DFT results

Task: estimate the r²SCAN result for tetragonal ordered Hf$_{0.2}$Zr$_{0.8}$N (space group I4/mmm) ((110)-plane biaxial strain: +1.5%).
Answer: strain perpendicular to the (110) plane -0.612 %